Simulation summary

[DFT (r2SCAN)] CaLa3Ge2 [Pmc2_1]: net magnetization = 0.18 T, spin polarization at the Fermi level = 73 %
[r²SCAN+rVV10] K4Ce3HfS8 [R-3m]: net magnetization = 0.034 T, spin polarization at the Fermi level = 19 %
[DFT (r2SCAN)] CaPu2B10O19 [C2]: net magnetization = 0.36 T